Simulation summary

When a neutral Zn vacancy in CrCo2Zn2 [I4/mmm] (25-atom cell) is calculated with BLYP, the average DOS within approximately ±0.4 eV of the Fermi level is 0.852 states/eV per atom.
We ran r²SCAN on the TiTaWRu (110) surface [No. 99] (13.3-Å-thick slab) and found that its average DOS within approximately ±0.2 eV of the Fermi level is 0.813 states/eV per atom.
When neutral antisite indium on the iridium sublattice in Ir2Ni4In2C [No. 123] (36-atom supercell) is calculated with HSEsol, the average DOS within approximately ±0.4 eV of the Fermi level is 0.283 states/eV per atom.
We ran PBEsol on the (100) surface of ScAlGe [P4/nmm] (3.9 Å film) and found that its surface energy is 1.35 J/m^2.